We ran harmonic transition-state theory on optB88-vdW//rev-vdW-DF2 on the reaction Rh(MeCp)(chd)* → Rh(chd)* + (MeCp)* on Rh(111) precovered with 7.6 O per nm² (1.57 nm² cell, chd: 1,3-cyclohexadiene) (remark: the same calculation in rev-vdW-DF2 missed its lab check on clean surfaces' barriers; includes a transfer of charge that depends on the cell, and is probably overstated; the layer has a lower arrangement that the search missed; the search may have missed a lower arrangement of the layer; may be too fast, as any rise to the separated fragments isn't counted) and found that its log10 of the rate constant of the forward reaction in s⁻¹ at 200 °C is 3.1, its log10 of the rate constant of the forward reaction in s⁻¹ at 300 °C is 4.9 and its log10 of the rate constant of the forward reaction in s⁻¹ at 400 °C is 6.1.

When the dissociation of adsorbed CH₃CH₂I into adsorbed CH₂CH₂I and H on PF₃-precovered Ru(0001) (2.9 PF₃ per nm²) (slab cell with a surface area of 1.02 nm²) is calculated with harmonic transition-state theory on rev-vdW-DF2 (remark: this method missed its lab check on clean surfaces' barriers), the log10 of the rate constant of the forward reaction in s⁻¹ at 200 °C is 4.1, the log10 of the rate constant of the forward reaction in s⁻¹ at 300 °C is 5.5 and the log10 of the rate constant of the forward reaction in s⁻¹ at 400 °C is 6.5.

When the Langmuir–Hinshelwood step Ir(CH₂CHCH₂)(CO)₃* + O* → Ir(CH₂CHCH₂)(CO)₂* + CO₂* on the (211) surface of Ir precovered with 7.7 O per nm² (slab cell with a surface area of 1.82 nm²) is calculated with harmonic transition-state theory on r2SCAN+rVV10//rev-vdW-DF2 (remark: the same calculation in rev-vdW-DF2 missed its lab check on clean surfaces' barriers; an adsorbed state may be short-lived; it may split as it lands; the barrier may be too high, as the path starts above the reactants' lowest state; a lower path, on which other bonds change too, may exist; may be too fast, as any rise to the separated fragments isn't counted), the 200 °C forward rate constant per site at unit coverages, log10(k/s⁻¹) is 2.6, the 300 °C forward rate constant per site at unit coverages, log10(k/s⁻¹) is 4.3 and the 400 °C forward rate constant per site at unit coverages, log10(k/s⁻¹) is 5.5.

We ran harmonic transition-state theory on r2SCAN+rVV10//rev-vdW-DF2 on the CH₃CH(CH₃)OH* → CH₃CH(CH₃)O* + H* reaction on toluene-precovered (1.1 toluene/nm²) Mo(110) (slab cell with a surface area of 1.75 nm²) (remark: the same calculation in rev-vdW-DF2 missed its lab check on clean surfaces' barriers; may be too fast, as any rise to the separated fragments isn't counted) and found that its log10 of the rate constant of the forward reaction in s⁻¹ at 200 °C is 12.1, its log10 of the rate constant of the forward reaction in s⁻¹ at 300 °C is 12.3 and its log10 of the rate constant of the forward reaction in s⁻¹ at 400 °C is 12.4.